{"compound": "tetragonal TiAlN₂(001) [rock salt (100)] with a hexagonal Sr(101̄1) overlayer", "method": "r²SCAN+rVV10", "work of separation W_sep [J/m2]": 0.740, "shortest nearest-neighbor distance across the interface [Å]": 2.86, "contact potential V_c [eV]": 0.936}
{"compound": "V(110) in contact with MgF₂(110)", "method": "r²SCAN+rVV10", "interfacial separation [Å]": 1.89}
{"compound": "bcc W(110)/cubic CuI(100) stack", "method": "r²SCAN+rVV10 with HSE06 band edges", "remark": "this method failed a lab check: a barrier's change between two metals on one substrate", "electron barrier height [eV]": 1.98, "hole barrier height [eV]": 0.573}
{"compound": "cubic CaO(100) with a cubic LaPt₂(100) overlayer", "method": "r²SCAN+rVV10", "remark": "this method failed a lab check: work of separation", "work of separation W_sep [J/m2]": 1.00}
{"compound": "P-4m2 HgCdTe2(100) [zincblende (110)] on F-43m AlP(110)", "method": "r²SCAN+rVV10", "work of separation W_sep [J/m2]": 0.710, "shortest nearest-neighbor distance across the interface [Å]": 2.42, "interfacial dipole energy [eV]": -0.369}
{"compound": "P-6m2 WN(10-10) on P42/mnm GeO2(100), fit 2", "method": "r²SCAN+rVV10 with HSE06 band edges", "remark": "this method failed a lab check: a barrier's change between two metals on one substrate", "electron barrier height [eV]": 0.0283, "hole barrier height [eV]": 3.72}
{"compound": "cubic CsF(100) with a cubic SrS(100) overlayer", "method": "r²SCAN+rVV10", "work of separation W_sep [J/m2]": 0.606, "shortest nearest-neighbor distance across the interface [Å]": 2.62, "interfacial dipole energy [eV]": 2.74}
{"compound": "Fm-3m SrF2(110) on Ia-3 Pr2O3(110)", "method": "r²SCAN+rVV10 with HSE06 band edges", "remark": "4f levels left out", "valence band offset (SrF₂ relative to Pr₂O₃) [eV]": -3.27, "conduction band offset (SrF₂ relative to Pr₂O₃) [eV]": 0.751}
{"compound": "Er on InAs(001)", "method": "r²SCAN", "interfacial energy per unit area (γ_int) [J/m2]": -2.44}
{"compound": "2D heterostructure PtSeS/ZrS₂", "method": "HSE06 with r²SCAN's spin-orbit shift", "calculated band gap of ZrS₂ [eV]": 1.98, "calculated band gap of PtSeS [eV]": 2.11}
{"compound": "monolayer PtSe2 on graphite", "method": "r²SCAN+rVV10", "unrelaxed interfacial cleavage energy [J/m2]": 0.303, "interfacial spacing [Å]": 3.45, "contact work function [eV]": 4.32, "vacuum level (VL) shift due to the added sheet [eV]": 0.325}
{"compound": "cubic YZn(100)/cubic SrTiO₃(100) stack", "method": "r²SCAN+rVV10 with HSE06 band edges", "remark": "this method failed a lab check: a barrier's change between two metals on one substrate", "electron barrier height [eV]": 0.0777, "hole barrier height [eV]": 3.26}
{"compound": "Ga1 Ta2", "space_group": "I4/mmm, No. 139", "method": "r²SCAN", "remark": "the magnetic order is undecided", "net magnetization [Bohr magnetons per atom]": 0.1}
{"compound": "junction between InGaSb (In fraction 0.5) and AlSb (substrate: In₀.₂₅Al₀.₇₅Sb(001))", "method": "HSE06+SOC", "conduction band offset (AlSb relative to In₀.₅Ga₀.₅Sb) [eV]": 0.644, "valence band offset (In₀.₅Ga₀.₅Sb relative to AlSb) [eV]": 0.456, "calculated band gap of In₀.₅Ga₀.₅Sb [eV]": 0.271, "calculated band gap of AlSb [eV]": 1.37}
{"compound": "tetragonal Ba₂ZrO₄(001) with a SiC(110) (F4̄3m) overlayer", "method": "r²SCAN+rVV10", "work of separation W_sep [J/m2]": 1.38, "shortest nearest-neighbor distance across the interface [Å]": 1.72, "interfacial dipole energy [eV]": 4.66}
{"compound": "cubic RbCl(110)/cubic Si(110) heterointerface, coincidence cell 2", "method": "r²SCAN+rVV10 with HSE06 band edges", "valence band offset (RbCl relative to Si) [eV]": -4.02, "conduction band offset (RbCl relative to Si) [eV]": 1.16}